Computed values

At the DFT-LDA level, GaVO4 (Pnc2) shows a hole effective mass (harmonic mean over directions) of 2.724 m0.
At the DFT-LDA level, CsRbO2 (C2/c) shows a hole effective mass (harmonic mean over directions) of 4.427 m0.